Simulation summary

formula & symmetry & theory & hydrostatic bulk modulus [GPa] \\
\hline
Au1 In4 La5 & P4/mmm, No. 123 & r²SCAN & 51.2 \\